HfSn3S6Se2 (space group P3m1), neutral S-on-Sn antisite (site 3 of 3), 36-atom cell, from the pure elements by LDA (remark: doubtful: it includes the strain energy of another functional's geometry) -> formation energy 2.30 eV